Relaxed structures from a DFT study of Te on P's site next to a vacancy of Ga in GaP (F-43m)

They can include metastable forms and reference structures, such as a clean host or a free molecule. Learned potentials proposed many of the starting structures, and made any amorphous part.

A periodic cell (Ga127P127Te, charge -1, net moment 1 μB), relaxed in DD-r2SCAN (10.7% exact exchange):
255
Lattice="-10.8878 10.8878 10.8878 10.8878 -10.8878 10.8878 10.8878 10.8878 -10.8878" pbc="T T T"
Te 12.091 9.32 -9.32
Ga 8.224 10.805 -8.084
P 9.636 9.414 -6.868
P 6.828 6.808 -6.808
P 12.292 6.754 -6.754
P 6.814 12.237 -6.809
Ga 5.462 5.461 -5.46
Ga 10.843 5.451 -5.45
Ga 8.2 8.237 -5.493
Ga 10.799 10.844 -5.48
Ga 16.321 5.447 -5.447
Ga 5.451 10.889 -5.441
Ga 8.159 13.598 -5.441
P 6.804 4.086 -4.086
P 12.239 4.09 -4.09
P 17.686 4.084 -4.084
P 4.087 6.804 -4.086
P 9.505 6.822 -4.09
P 6.798 9.524 -4.079
Ga 5.446 2.727 -2.727
Ga 10.886 2.724 -2.723
Ga 16.331 2.718 -2.718
Ga 2.725 5.448 -2.726
Ga 13.602 5.446 -2.726
Ga 8.166 5.454 -2.73
Ga 5.443 8.173 -2.724
Ga 10.885 8.163 -2.735
Ga 2.72 10.889 -2.721
Ga 8.158 10.89 -2.731
Ga 5.441 13.608 -2.722
P 1.362 1.364 -1.364
P 6.805 1.363 -1.363
P 12.25 1.362 -1.362
P 17.691 1.357 -1.357
P 4.082 4.084 -1.362
P 9.524 4.086 -1.364
P 14.967 4.084 -1.364
P 1.36 6.804 -1.361
P 6.801 6.807 -1.362
P 12.245 6.806 -1.362
P 4.078 9.526 -1.357
P 9.524 9.527 -1.367
P 6.802 12.248 -1.358
P 4.081 14.967 -1.363
Ga 21.694 0.053 -0.053
Ga 2.789 18.984 -0.087
Ga 5.449 0 0
Ga 10.89 -0.001 0.001
Ga 16.356 -0.021 0.021
Ga 2.718 2.73 0.002
Ga 8.168 2.725 -0.002
Ga 13.615 2.717 0.003
Ga 19.045 2.719 0.013
Ga 5.444 5.448 -0.001
Ga 10.888 5.443 -0.002
Ga 16.326 5.444 0.001
Ga 2.719 8.168 0.002
Ga 8.166 8.168 -0.005
Ga 13.607 8.165 -0.002
Ga -0.003 10.893 0.005
Ga 5.44 10.889 0
Ga 10.885 10.884 -0.005
Ga 2.711 13.614 0.001
Ga 8.17 13.603 -0.001
P 1.34 14.973 1.339
P 6.807 -1.361 1.361
P 12.251 -1.361 1.361
P 17.723 -1.373 1.373
P 4.104 1.385 1.356
P 9.527 1.362 1.36
P 14.978 1.355 1.36
P 20.385 1.36 1.386
P 1.357 4.086 1.363
P 6.813 4.093 1.36
P 12.25 4.081 1.36
P 17.683 4.086 1.364
P -1.363 6.803 1.361
P 4.081 6.806 1.362
P 9.528 6.808 1.359
P 14.967 6.806 1.362
P 1.358 9.528 1.363
P 6.803 9.527 1.36
P 12.246 9.525 1.36
P 4.078 12.25 1.36
P -1.252 17.757 1.475
Ga 5.442 -2.72 2.72
Ga 10.89 -2.722 2.722
Ga 16.355 -2.725 2.726
Ga 8.167 0.002 2.724
Ga 13.618 -0.004 2.723
Ga 0.002 2.713 2.722
Ga 5.457 2.739 2.726
Ga 10.889 2.722 2.723
Ga 16.339 2.709 2.731
Ga -2.722 5.439 2.724
Ga 2.722 5.444 2.723
Ga 13.61 5.441 2.724
Ga 8.171 5.45 2.723
Ga -0.001 8.166 2.722
Ga 5.444 8.166 2.723
Ga 10.887 8.167 2.722
Ga -2.722 10.893 2.72
Ga 2.719 10.89 2.724
Ga 8.164 10.887 2.722
Ga -0.003 13.623 2.725
Ga 5.44 13.608 2.72
Ga 2.703 16.328 2.689
Ga 2.789 0.088 2.792
P 6.802 -4.083 4.083
P 12.251 -4.082 4.083
P 9.526 -1.364 4.082
P 14.977 -1.363 4.082
P 4.108 -1.35 4.104
P 1.344 1.373 4.12
P 6.809 1.365 4.085
P 12.249 1.356 4.079
P -1.364 4.077 4.084
P 4.08 4.085 4.087
P 9.528 4.085 4.083
P 14.971 4.079 4.081
P -4.083 6.804 4.082
P 1.359 6.804 4.084
P 6.804 6.806 4.085
P 12.247 6.804 4.084
P -1.359 9.529 4.08
P 4.079 9.526 4.082
P 9.524 9.527 4.085
P 6.801 12.249 4.085
P 1.357 12.25 4.082
P -1.383 14.978 4.066
P 4.074 14.975 4.077
Ga 10.889 -5.442 5.442
Ga 2.703 -2.688 5.448
Ga 8.165 -2.723 5.445
Ga 13.617 -2.72 5.442
Ga 10.888 -0.003 5.442
Ga 8.168 2.725 5.447
Ga 13.609 2.717 5.441
Ga -0.003 5.439 5.442
Ga 5.442 5.445 5.447
Ga 10.885 5.446 5.449
Ga 16.33 5.441 5.444
Ga -2.717 8.165 5.438
Ga 2.722 8.164 5.447
Ga 8.165 8.164 5.449
Ga 0.001 10.89 5.445
Ga 5.438 10.887 5.444
Ga -2.721 13.618 5.435
Ga 2.714 13.615 5.442
Ga 8.163 13.609 5.447
Ga 5.461 0.006 5.463
Ga 2.711 2.731 5.456
P 12.249 -6.803 6.804
P 4.074 -4.077 6.801
P 9.526 -4.085 6.806
P 6.814 -1.363 6.816
P 12.249 -1.363 6.804
P 1.34 -1.339 6.803
P -1.363 1.37 6.815
P 4.081 1.364 6.809
P 9.527 1.355 6.801
P 14.968 1.36 6.804
P -4.085 4.083 6.805
P 1.357 4.092 6.817
P 6.803 4.083 6.805
P 12.245 4.072 6.796
P -1.36 6.805 6.804
P 4.083 6.807 6.809
P 9.524 6.804 6.811
P 14.968 6.801 6.804
P -4.075 9.528 6.795
P 1.362 9.528 6.807
P 6.795 9.524 6.802
P 12.245 9.525 6.802
P 9.521 12.245 6.809
P -6.806 12.25 6.804
P -1.363 12.252 6.802
P 4.079 12.252 6.804
Ga -5.431 8.163 8.149
Ga 10.885 -8.162 8.162
Ga 8.163 -5.446 8.167
Ga 5.44 -2.72 8.168
Ga 10.888 -2.721 8.166
Ga 2.711 -0.001 8.162
Ga 8.17 0.001 8.173
Ga -0.007 2.723 8.169
Ga 5.441 2.723 8.168
Ga 10.88 2.719 8.165
Ga -2.72 5.441 8.163
Ga 2.721 5.447 8.171
Ga 8.159 5.441 8.178
Ga 13.599 5.432 8.157
Ga 0.001 8.165 8.167
Ga 5.451 8.158 8.179
Ga 10.89 8.166 8.175
Ga -2.72 10.89 8.163
Ga 2.727 10.885 8.171
Ga 8.157 10.875 8.169
P 9.521 -6.809 9.531
P 6.801 -4.084 9.527
P 4.078 -1.36 9.526
P 9.529 -1.362 9.531
P 1.358 1.363 9.529
P 6.802 1.358 9.528
P 12.246 1.359 9.525
P -1.361 4.087 9.533
P 4.08 4.084 9.529
P 9.525 4.073 9.518
P -4.079 6.803 9.523
P 1.361 6.809 9.532
P 6.813 6.809 9.539
P 12.232 6.768 9.515
P -6.784 9.532 9.503
P -1.361 9.528 9.526
P 4.09 9.528 9.533
P 9.497 9.502 9.528
Ga 10.885 -5.444 10.886
Ga 8.164 -2.722 10.889
Ga 5.44 0 10.887
Ga 2.72 2.721 10.887
Ga 8.158 2.731 10.886
Ga -5.427 5.425 10.882
Ga 0.001 5.446 10.891
Ga 5.451 5.441 10.887
Ga 10.799 5.48 10.932
Ga -2.721 8.164 10.886
Ga 2.73 8.165 10.892
Ga 8.224 8.084 10.971
P 6.803 -1.36 12.249
P -1.359 1.357 12.25
P 4.078 1.358 12.25
P 9.524 1.367 12.249
P -6.78 6.784 12.238
P -4.074 4.072 12.251
P 1.362 4.084 12.251
P 6.798 4.079 12.252
P -1.362 6.806 12.252
P 4.09 6.806 12.251
Ga 8.2 5.493 13.539
Ga 5.444 -2.722 13.61
Ga 2.719 -0.002 13.608
Ga 0.001 2.722 13.609
Ga 5.443 2.724 13.603
Ga -2.722 5.443 13.612
Ga 2.729 5.446 13.608
P 4.081 -1.362 14.97
P 1.36 1.362 14.972
P 6.801 1.362 14.969
P -1.362 4.082 14.973
P 4.087 4.086 14.972
Ga 2.722 -2.723 16.332
Ga -0.003 0.002 16.333
Ga 5.444 0.002 16.328
Ga 2.725 2.727 16.328
Ga 2.718 -0.002 19.046

A periodic cell (Ga127P127Te, charge -2), relaxed in DD-r2SCAN (10.7% exact exchange):
255
Lattice="-10.8878 10.8878 10.8878 10.8878 -10.8878 10.8878 10.8878 10.8878 -10.8878" pbc="T T T"
Te 12.055 9.333 -9.333
Ga 8.209 10.823 -8.082
P 12.154 6.896 -6.896
P 9.618 9.433 -6.896
P 6.833 6.81 -6.81
Ga 5.469 5.463 -5.463
Ga 10.955 5.501 -5.5
Ga 13.544 8.082 -5.487
Ga 8.222 8.233 -5.5
Ga 10.804 10.823 -5.487
Ga 16.317 5.438 -5.438
Ga 5.454 10.889 -5.438
Ga 8.16 13.595 -5.438
Ga 5.441 16.33 -5.441
P 6.81 4.089 -4.088
P 12.242 4.085 -4.084
P 17.693 4.081 -4.08
P 4.09 6.805 -4.086
P 9.531 6.81 -4.111
P 6.806 9.52 -4.084
P 12.242 9.521 -4.108
P 4.08 12.248 -4.081
P 6.802 14.971 -4.08
P 4.08 17.69 -4.081
Ga 10.885 8.164 -2.751
Ga 5.452 2.73 -2.73
Ga 10.897 2.727 -2.727
Ga 16.333 2.716 -2.716
Ga 2.728 5.449 -2.727
Ga 13.61 5.438 -2.732
Ga 8.185 5.463 -2.747
Ga 5.448 8.176 -2.727
Ga 2.719 10.893 -2.716
Ga 8.159 10.889 -2.732
Ga 5.438 13.611 -2.716
P 6.805 1.363 -1.363
P 12.248 1.358 -1.358
P 17.691 1.357 -1.357
P 4.084 4.084 -1.363
P 9.526 4.086 -1.368
P 14.97 4.081 -1.358
P 1.361 6.805 -1.361
P 6.808 6.805 -1.368
P 12.246 6.805 -1.369
P 4.079 9.527 -1.358
P 9.526 9.525 -1.369
P 6.802 12.248 -1.358
P 1.36 12.254 -1.356
P 4.078 14.97 -1.357
Ga 21.702 0.061 -0.061
Ga 2.782 18.981 -0.061
Ga 5.447 -0.002 0.002
Ga 10.891 -0.002 0.002
Ga 16.353 -0.02 0.02
Ga 2.72 2.726 0.002
Ga 8.17 2.727 -0.006
Ga 13.615 2.716 0.003
Ga 19.044 2.723 0.013
Ga -0.001 5.442 -0.001
Ga 5.449 5.449 -0.006
Ga 10.89 5.445 -0.009
Ga 16.327 5.444 0.002
Ga 2.719 8.17 0.002
Ga 8.167 8.169 -0.009
Ga 13.604 8.163 -0.009
Ga -0.004 10.897 0.005
Ga 5.437 10.893 0.003
Ga 10.884 10.883 -0.009
Ga 2.702 13.632 0.02
Ga 8.166 13.606 0.002
Ga 5.444 16.323 0.013
P 6.805 -1.363 1.363
P 12.251 -1.363 1.363
P 17.717 -1.367 1.367
P 4.097 1.376 1.36
P 9.526 1.362 1.36
P 14.975 1.356 1.362
P 20.38 1.367 1.378
P 1.358 4.083 1.363
P 6.811 4.09 1.359
P 12.248 4.082 1.359
P 17.682 4.089 1.365
P -1.361 6.803 1.364
P 4.083 6.805 1.36
P 9.528 6.807 1.357
P 1.359 9.53 1.363
P 6.804 9.527 1.359
P 12.247 9.525 1.358
P -1.362 12.257 1.363
P 4.078 12.254 1.362
P 1.355 14.996 1.367
P 6.81 14.96 1.365
P 4.088 17.659 1.378
P -1.27 17.784 1.455
Ga 5.428 -2.72 2.721
Ga 10.889 -2.722 2.722
Ga 16.361 -2.724 2.724
Ga 8.164 0.001 2.722
Ga 13.618 -0.005 2.725
Ga 0.001 2.706 2.721
Ga 5.454 2.732 2.723
Ga 10.889 2.722 2.722
Ga 16.331 2.717 2.732
Ga -2.722 5.438 2.726
Ga 2.723 5.442 2.722
Ga 8.17 5.449 2.721
Ga 13.606 5.445 2.723
Ga 0 8.167 2.722
Ga 5.443 8.167 2.722
Ga 10.887 8.166 2.721
Ga 2.716 10.897 2.725
Ga 8.166 10.885 2.723
Ga -0.003 13.639 2.724
Ga 5.438 13.61 2.732
Ga 2.782 0.061 2.795
Ga 2.656 16.375 2.806
P 6.796 -4.085 4.085
P 12.252 -4.081 4.081
P 4.088 -1.378 4.117
P 9.524 -1.364 4.083
P 14.979 -1.363 4.083
P 1.344 1.367 4.117
P 6.803 1.359 4.086
P 12.249 1.356 4.08
P 17.688 1.362 4.08
P -1.363 4.075 4.085
P 4.08 4.081 4.086
P 9.526 4.083 4.084
P 14.965 4.085 4.083
P -4.084 6.804 4.083
P 1.358 6.803 4.083
P 6.804 6.805 4.084
P 12.246 6.806 4.085
P -1.36 9.531 4.081
P 4.078 9.527 4.08
P 9.527 9.524 4.085
P 6.807 12.244 4.083
P -4.08 12.256 4.083
P 1.358 12.257 4.083
P -1.356 14.999 4.078
P 4.084 14.966 4.08
Ga 10.888 -5.439 5.439
Ga 8.159 -2.725 5.443
Ga 13.618 -2.719 5.443
Ga 10.887 -0.003 5.443
Ga 8.163 2.72 5.446
Ga 13.608 2.718 5.444
Ga -0.004 5.438 5.443
Ga 5.441 5.442 5.446
Ga -2.718 8.167 5.439
Ga 2.718 8.165 5.443
Ga -5.439 10.894 5.439
Ga 0.003 10.897 5.443
Ga 5.439 10.886 5.444
Ga -2.703 13.635 5.425
Ga 2.722 13.62 5.45
Ga 8.164 13.608 5.446
Ga 5.444 -0.013 5.453
Ga 2.709 2.723 5.453
Ga 10.884 5.445 5.451
Ga 8.166 8.162 5.451
P 12.251 -6.798 6.798
P 4.084 -4.08 6.809
P 9.526 -4.083 6.805
P 6.81 -1.365 6.816
P 12.25 -1.361 6.806
P -1.359 1.362 6.809
P 4.079 1.357 6.806
P 9.526 1.356 6.803
P 1.356 4.089 6.816
P 6.802 4.081 6.805
P 12.244 4.072 6.799
P -1.362 6.804 6.805
P 4.077 6.805 6.803
P 9.524 6.803 6.813
P -4.077 9.529 6.798
P 1.36 9.529 6.806
P 6.794 9.523 6.799
P 12.246 9.525 6.805
P 4.082 12.246 6.807
P 9.523 12.246 6.807
P -6.804 12.251 6.804
P -1.361 12.256 6.802
Ga 2.702 -0.02 8.144
Ga 10.887 -8.156 8.156
Ga 8.164 -5.446 8.168
Ga 5.438 -2.732 8.166
Ga 10.887 -2.72 8.166
Ga 8.166 -0.001 8.17
Ga -0.01 2.717 8.166
Ga 5.438 2.716 8.165
Ga 10.878 2.722 8.171
Ga -2.725 5.443 8.168
Ga 2.72 5.444 8.17
Ga 8.16 5.438 8.18
Ga 13.597 5.435 8.165
Ga -5.434 8.165 8.156
Ga 0.001 8.166 8.166
Ga 5.443 8.156 8.171
Ga 10.889 8.167 8.182
Ga -2.717 10.894 8.161
Ga 2.727 10.885 8.172
Ga 8.156 10.875 8.165
P 12.249 -9.512 9.512
P 9.523 -6.806 9.53
P 6.807 -4.083 9.532
P 4.078 -1.362 9.522
P 9.529 -1.361 9.532
P 1.36 1.356 9.522
P 6.802 1.359 9.528
P -1.362 4.085 9.532
P 4.08 4.081 9.528
P 9.529 4.079 9.526
P -4.085 6.802 9.53
P 1.361 6.808 9.532
P 6.8 6.808 9.526
P 12.231 6.771 9.522
P -6.791 9.528 9.512
P -1.362 9.528 9.527
P 4.087 9.526 9.532
P 9.492 9.51 9.522
Ga 8.166 -2.723 10.891
Ga 5.437 -0.003 10.882
Ga 2.719 2.716 10.882
Ga 8.159 2.732 10.887
Ga -0.001 5.445 10.891
Ga 5.454 5.438 10.887
Ga -2.724 8.166 10.887
Ga 2.731 8.163 10.893
Ga 10.804 5.487 10.953
Ga 8.209 8.083 10.953
P 4.078 -4.08 12.249
P 6.804 -1.359 12.249
P -1.358 1.356 12.249
P 4.079 1.358 12.249
P 1.362 4.082 12.249
P 6.806 4.085 12.256
P -1.363 6.806 12.252
P 4.091 6.805 12.251
Ga 8.222 5.501 13.543
Ga 5.443 -2.722 13.609
Ga 2.72 -0.002 13.606
Ga 8.167 0.009 13.607
Ga -0.001 2.722 13.608
Ga 5.448 2.727 13.6
Ga -2.729 5.445 13.614
Ga 2.73 5.445 13.607
P 4.083 -1.36 14.971
P 1.361 1.362 14.971
P -1.362 4.083 14.971
P 4.09 4.086 14.971
Ga 2.723 -2.722 16.334
Ga -0.001 0.001 16.334
Ga 2.728 2.727 16.327
Ga 2.72 -0.002 19.05

A periodic cell (Ga127P127Te, net moment 2 μB), relaxed in r2SCAN:
255
Lattice="-10.9039 10.9039 10.9039 10.9039 -10.9039 10.9039 10.9039 10.9039 -10.9039" pbc="T T T"
Ga 10.919 8.192 -8.173
Ga 8.179 10.905 -8.175
P 6.81 6.829 -6.792
P 12.269 6.815 -6.811
P 9.542 9.542 -6.811
P 6.815 12.266 -6.813
Ga 5.451 10.902 -5.452
Ga 10.916 5.451 -5.436
Ga 8.178 8.189 -5.436
P 12.274 4.087 -4.079
P 9.542 6.815 -4.085
P 6.813 9.547 -4.079
P 4.089 12.265 -4.089
P 4.088 17.716 -4.088
Ga 16.355 2.725 -2.726
Ga 8.175 5.449 -2.728
Ga 13.634 5.453 -2.719
Ga 5.453 8.168 -2.731
Ga 10.905 8.179 -2.722
Ga 2.728 10.898 -2.729
Ga 8.179 10.907 -2.719
Ga 5.452 13.628 -2.726
Ga 2.728 16.354 -2.726
P 1.361 1.362 -1.361
P 17.717 1.362 -1.362
P 4.089 4.086 -1.365
P 9.539 4.089 -1.363
P 14.995 4.087 -1.36
P 1.365 6.81 -1.365
P 6.816 6.813 -1.363
P 12.269 6.816 -1.36
P 4.089 9.534 -1.366
P 9.543 9.542 -1.36
P 1.365 12.261 -1.364
P 6.814 12.268 -1.36
P 4.089 14.991 -1.362
P 1.366 17.719 -1.364
Ga 0 0.002 0.001
Ga 10.896 0.003 -0.002
Ga 16.353 0.001 -0.002
Ga 2.726 2.726 -0.001
Ga 8.175 2.725 -0.002
Ga 13.627 2.726 -0.001
Ga 19.08 2.725 0.001
Ga 5.451 5.448 -0.002
Ga 0 5.45 0
Ga 10.903 5.451 0
Ga 2.73 8.169 -0.002
Ga 8.178 8.177 0
Ga 0.012 10.887 0
Ga 5.452 10.9 -0.001
Ga 2.728 13.626 -0.002
Ga 0.011 16.354 0.001
Ga 5.452 16.353 0.001
P 1.37 -1.356 1.362
P 6.814 -1.365 1.363
P 12.257 -1.356 1.364
P 17.717 -1.36 1.364
P -1.364 1.362 1.364
P 4.091 1.364 1.362
P 9.537 1.364 1.364
P 14.99 1.362 1.363
P 1.362 4.088 1.363
P 6.814 4.088 1.362
P 12.266 4.088 1.363
P 4.091 6.81 1.364
P 9.539 6.812 1.363
P 1.37 9.53 1.364
P 6.815 9.539 1.363
P 12.263 9.536 1.367
P -1.347 12.243 1.367
P 4.089 12.264 1.363
P 1.367 14.991 1.364
P -1.341 17.739 1.354
Ga 5.452 -2.727 2.726
Ga 16.357 -2.726 2.724
Ga 2.731 0.004 2.727
Ga 8.179 -0.004 2.725
Ga 13.629 -0.002 2.726
Ga -0.001 2.725 2.726
Ga 5.452 2.726 2.725
Ga 10.903 2.724 2.725
Ga 16.356 2.725 2.725
Ga 8.176 5.45 2.726
Ga 2.723 5.452 2.725
Ga 13.63 5.452 2.725
Ga -0.009 8.182 2.725
Ga 5.451 8.177 2.725
Ga 10.901 8.175 2.728
Ga 2.725 10.902 2.726
Ga 8.179 10.903 2.725
Ga 0.001 13.631 2.724
Ga 5.452 13.63 2.725
Ga 2.728 16.356 2.729
Ga -2.645 16.436 2.794
P 4.089 -1.364 4.089
P 9.544 -1.37 4.088
P 14.992 -1.366 4.089
P 1.363 1.362 4.089
P 6.815 1.36 4.089
P 12.267 1.362 4.088
P -1.367 4.087 4.087
P 4.087 4.088 4.089
P 9.54 4.087 4.088
P 14.995 4.089 4.086
P 1.357 6.817 4.088
P 6.813 6.813 4.088
P 12.265 6.812 4.089
P -1.376 9.55 4.086
P 4.088 9.54 4.088
P 9.539 9.539 4.089
P 1.361 12.266 4.089
P 6.815 12.268 4.087
P -1.347 14.987 4.112
P 4.089 14.992 4.091
Ga 8.179 -2.734 5.447
Ga 13.632 -2.737 5.449
Ga 10.906 -0.005 5.449
Ga 8.179 2.722 5.45
Ga 13.634 2.724 5.447
Ga 10.904 5.45 5.449
Ga -0.008 5.453 5.447
Ga 5.449 5.453 5.45
Ga 2.721 8.179 5.449
Ga 8.177 8.177 5.449
Ga -0.01 10.905 5.449
Ga 5.451 10.908 5.447
Ga -2.77 13.615 5.424
Ga 5.452 -5.452 5.455
Ga 2.728 -2.724 5.456
Ga 0.002 0.001 5.456
Ga 5.451 -0.002 5.452
Ga -2.725 2.726 5.455
Ga 2.725 2.724 5.452
Ga -5.451 5.452 5.452
Ga -2.731 8.182 5.451
Ga 13.629 8.176 5.453
Ga 10.902 10.902 5.453
Ga 2.725 13.628 5.452
P 6.814 -6.816 6.816
P 12.263 -6.82 6.818
P 4.089 -4.087 6.82
P 9.543 -4.094 6.813
P 14.996 -4.103 6.805
P 1.365 -1.362 6.82
P 6.813 -1.374 6.807
P 12.269 -1.369 6.812
P -1.36 1.363 6.82
P 4.089 1.362 6.816
P 9.542 1.358 6.813
P -4.089 4.088 6.816
P 1.353 4.087 6.807
P 6.813 4.087 6.81
P 12.274 4.089 6.807
P -1.367 6.816 6.813
P 4.084 6.815 6.813
P 9.542 6.815 6.812
P -4.094 9.536 6.818
P 1.358 9.542 6.812
P 6.815 9.547 6.807
P 12.265 9.538 6.817
P -1.376 12.269 6.805
P 4.088 12.266 6.814
P 9.539 12.265 6.816
P -4.09 14.991 6.815
Ga 10.901 -8.181 8.18
Ga 8.178 -5.454 8.178
Ga 13.63 -5.458 8.172
Ga 5.453 -2.722 8.186
Ga 10.906 -2.731 8.176
Ga 2.728 0.002 8.188
Ga 8.178 -0.017 8.165
Ga 0.005 2.726 8.186
Ga 5.454 2.727 8.177
Ga 10.919 2.72 8.163
Ga 8.177 5.45 8.166
Ga -2.727 5.451 8.178
Ga 2.71 5.451 8.165
Ga -5.454 8.175 8.18
Ga -0.005 8.179 8.176
Ga 5.447 8.192 8.163
Ga 10.904 8.177 8.177
Ga -8.179 10.902 8.179
Ga -2.731 10.904 8.172
Ga 2.721 10.905 8.175
Ga 8.177 10.906 8.177
Ga -5.457 13.624 8.171
Ga -0.009 13.63 8.173
P 9.539 -6.816 9.543
P 6.815 -4.09 9.542
P 9.542 -1.368 9.539
P 6.81 1.339 9.525
P -1.363 4.089 9.542
P 4.066 4.084 9.525
P 9.562 4.097 9.519
P -4.089 6.812 9.543
P 1.358 6.815 9.539
P 6.824 6.835 9.519
P -6.816 9.539 9.543
P -1.367 9.542 9.539
P 4.084 9.542 9.539
P 9.542 9.543 9.54
P -4.091 12.266 9.539
P 1.357 12.266 9.538
P 4.092 -1.354 9.553
P 1.373 1.365 9.553
Ga 8.259 2.656 10.823
Ga 5.383 5.532 10.823
Ga 5.451 -5.451 10.907
Ga 2.726 -2.721 10.909
Ga 8.175 -2.725 10.906
Ga 0.005 0 10.909
Ga 5.438 0.026 10.947
Ga -2.724 2.725 10.907
Ga 2.753 2.711 10.947
Ga 0.002 5.449 10.906
Ga -8.175 8.177 10.905
Ga -2.727 8.177 10.904
Ga 2.71 8.189 10.904
Ga 8.177 8.188 10.905
Ga -5.451 10.903 10.902
P 6.814 -6.816 12.267
P 4.089 -4.089 12.268
P 9.539 -4.09 12.266
P 6.814 -1.364 12.268
P -1.362 1.362 12.268
P 4.103 1.376 12.328
P -4.089 4.088 12.267
P 1.363 4.087 12.268
P -6.815 6.813 12.268
P -1.363 6.813 12.266
P 4.066 6.829 12.271
Te 6.626 3.899 12.455
Ga 8.175 -5.451 13.63
Ga 5.447 -2.72 13.634
Ga 2.735 0.008 13.627
Ga 8.134 0.026 13.643
Ga 0.007 2.72 13.634
Ga -2.724 5.448 13.63
Ga 2.753 5.407 13.644
Ga 0.005 8.168 13.629
P 6.813 -4.089 14.992
P 4.082 -1.367 15
P 1.36 1.355 15
P 6.753 1.376 14.978
P 4.103 4.025 14.978
P -1.362 4.086 14.992
P -4.09 6.81 14.991
P 1.373 6.801 14.989
Ga 5.454 0.008 16.346
Ga 2.735 2.728 16.346
Ga 5.438 5.407 16.328
Ga -2.725 2.726 16.356
Ga 0.005 5.446 16.355
P 4.082 1.355 17.722
